Simulation summary

When ordered In₀.₂₅Al₀.₆₂₅Ga₀.₁₂₅Se₀.₅S₀.₅ [Cm] is calculated with HSE06+D3, the mean distance from Se to its 3 nearest neighbours is 2.503 Å.
When ScCuSeS [Cm] is calculated with HSE06 hybrid DFT, the mean distance from Se to its 3 nearest neighbours is 2.543 Å and the mean distance from S to its 3 nearest neighbours is 2.380 Å.
When InGa₅TeSe₂S₃ [Cm] is calculated with r2SCAN+D3(BJ), the mean distance from Se to its 3 nearest neighbours is 2.513 Å and the mean distance from S to its 3 nearest neighbours is 2.361 Å.